Simulation summary

Ru$_3$Pt (space group No. 194), Mn replacing Ru (MnRu), 16.7% Mn / rev-vdW-DF2 / density of states N(E) averaged over approximately E$_F$ ± 0.4 eV: 1.035 states/eV per atom / spin polarization P close to the Fermi level: 19.26 % / net spin magnetisation per cell: 1.839 Bohr magnetons / largest atomic spin magnetic moment: 2.371 Bohr magnetons
Mg$_2$Ir$_3$Zn$_6$, film with its surfaces parallel to the (100) planes, about 9 Å thick (on the ordered crystal's own axes), with Ca for the outermost Mg / BEEF-vdW / work function Φ: 3.37 eV
NiAs-type cobalt monoantimonide (space group No. 194), (11-20) face, 7.6 Å film / r2SCAN+rVV10 / computed band gap: 0.00 eV
TaNi$_2$Al$_5$ (space group No. 139), Zr replacing Ta (ZrTa), 1 in 5 / r2SCAN+rVV10+SOC / energy of substitution: -1.10 eV